DFT results

crystal  case  theory  remark  result
isolated slab with 5 metal-atom layers built from bulk P21/c Hf<sub>0.5</sub>Zr<sub>0.5</sub>O<sub>2</sub> in the (101) orientation  Hf and Zr in alternate planes, bare  r2SCAN+rVV10  the same calculation in HSE06 missed its lab check; the k-mesh can miss a band edge  ionization energy from the bulk VBM at the surface with the higher vacuum level 7.30 eV; ionisation energy I from bulk E<sub>v</sub> at the face with lower E<sub>vac</sub> 6.60 eV
slab model of the cubic HfO<sub>2</sub> (100) surface (Fm-3m, free-standing, 8 cation layers)  bare, held to its symmetry  r2SCAN+rVV10  the same calculation in HSE06 missed its lab check; keeps its phase only while its symmetry is held; the k-mesh can miss a band edge  ionization energy from the bulk VBM averaged over both surfaces 8.14 eV
isolated slab with 6 metal-atom layers built from bulk P21/c ZrO<sub>2</sub> in the (010) orientation  with 1 HF taken up on each face per 27 Å² cell  HSE06 on r2SCAN+rVV10 geometries  this method missed its lab check; sensitive to the arrangement of H; the k-mesh can miss a band edge  ionization energy from the bulk VBM averaged over both surfaces 8.59 eV